Compound, Symmetry, Method, Result
Ni3Rh7, P-1, r2SCAN, average Bader volume of Ni 10.5 Å^3; average Bader volume of Rh 14.0 Å^3
MgPt3Ga2 intermetallic, P6/mmm, r2SCAN, average Bader volume of Mg 7.7 Å^3; average Bader volume of Pt 23.9 Å^3; average Bader volume of Ga 13.7 Å^3
MoRu6Al5 intermetallic, Cmmm, r2SCAN, average Bader volume of Mo 12.6 Å^3; average Bader volume of Ru 20.7 Å^3; average Bader volume of Al 5.1 Å^3
ordered Mg1.5Zn0.5Au, P4/mmm, r2SCAN, average Bader volume of Mg 5.9 Å^3; average Bader volume of Au 30.3 Å^3; average Bader volume of Zn 26.5 Å^3
Zr2Ni2Bi, P4/mbm, r2SCAN, average Bader volume of Zr 14.8 Å^3; average Bader volume of Ni 16.8 Å^3; average Bader volume of Bi 26.2 Å^3
C20H36Sn2, P-1, r2SCAN+rVV10, average Bader volume of Sn 18.1 Å^3; average Bader volume of C 10.8 Å^3; average Bader volume of H 7.0 Å^3
Pu7PBr12, R-3, r2SCAN+U, average Bader volume of Pu 24.0 Å^3; average Bader volume of P 29.7 Å^3; average Bader volume of Br 40.2 Å^3
La3Cu8Zn intermetallic, P3m1, r2SCAN, average Bader volume of La 20.9 Å^3; average Bader volume of Cu 15.7 Å^3; average Bader volume of Zn 17.4 Å^3
AuZn15, P-6m2, r2SCAN, average Bader volume of Au 20.4 Å^3; average Bader volume of Zn 13.9 Å^3
A15 Ti3Hg, Pm-3n, r2SCAN, average Bader volume of Ti 13.7 Å^3; average Bader volume of Hg 28.1 Å^3
SrCu2AlSi, Imm2, r2SCAN, average Bader volume of Sr 17.7 Å^3; average Bader volume of Cu 18.7 Å^3; average Bader volume of Al 10.9 Å^3; average Bader volume of Si 25.1 Å^3
cesium manganese fluoride (Cs4MnF6), R-3c, r2SCAN+U, average Bader volume of Cs 35.2 Å^3; average Bader volume of Mn 9.9 Å^3; average Bader volume of F 16.4 Å^3
Ni3Cu2Ga2 intermetallic, C2/m, r2SCAN, average Bader volume of Ni 11.4 Å^3; average Bader volume of Cu 11.8 Å^3; average Bader volume of Ga 12.0 Å^3
zirconium cobalt selenide (Zr7Co2Se2), Imm2, r2SCAN, average Bader volume of Zr 17.3 Å^3; average Bader volume of Co 22.0 Å^3; average Bader volume of Se 25.2 Å^3
Sc12CuIn3 intermetallic, P4/mmm, r2SCAN, average Bader volume of Sc 16.7 Å^3; average Bader volume of Cu 33.0 Å^3; average Bader volume of In 40.2 Å^3
IrCuZn intermetallic, P3m1, r2SCAN, average Bader volume of Ir 16.3 Å^3; average Bader volume of Cu 11.8 Å^3; average Bader volume of Zn 11.5 Å^3
vanadium indium antimonide (V3InSb5), P6/mmm, r2SCAN+rVV10, average Bader volume of V 11.7 Å^3; average Bader volume of In 30.6 Å^3; average Bader volume of Sb 30.4 Å^3
Cs2TlUCl6, Pmmn, r2SCAN+U, average Bader volume of Cs 41.1 Å^3; average Bader volume of Tl 32.4 Å^3; average Bader volume of U 21.5 Å^3; average Bader volume of Cl 36.2 Å^3
CuClF2, P-1, r2SCAN+rVV10, average Bader volume of Cu 10.0 Å^3; average Bader volume of Cl 27.3 Å^3; average Bader volume of F 13.8 Å^3
Au3Al intermetallic, Immm, r2SCAN, average Bader volume of Au 20.2 Å^3; average Bader volume of Al 6.8 Å^3
YAg2O4, C2/c, r2SCAN, average Bader volume of Ag 14.2 Å^3; average Bader volume of Y 12.1 Å^3; average Bader volume of O 11.9 Å^3
Y4RhCl5, C2/m, r2SCAN+rVV10, average Bader volume of Y 16.4 Å^3; average Bader volume of Rh 35.1 Å^3; average Bader volume of Cl 32.8 Å^3
MoN2F5, Immm, r2SCAN+U+rVV10, average Bader volume of Mo 9.1 Å^3; average Bader volume of N 16.9 Å^3; average Bader volume of F 15.5 Å^3
BaCuTe2Se4, I-42m, r2SCAN+rVV10, average Bader volume of Ba 27.0 Å^3; average Bader volume of Cu 14.7 Å^3; average Bader volume of Te 29.9 Å^3; average Bader volume of Se 29.1 Å^3